Computed values

La5Sn2Te2 (Cmce) / r2SCAN+rVV10 / enthalpy of formation -1.3 eV per atom
MgAlGe (Pnma) / DFT-r2SCAN / enthalpy of formation -0.1 eV per atom
KCu2MoBr8 (P-1) / r2SCAN+U+rVV10 / enthalpy of formation -0.8 eV per atom
C10H19Br2N3 (P21) / r2SCAN+rVV10 / enthalpy of formation -0.2 eV per atom